Computed values

r2SCAN+U+rVV10 gives KCr2F5 [P4/mmm] a density of 3.63 g/cm³ and an energy above competing phases of 44 meV/atom.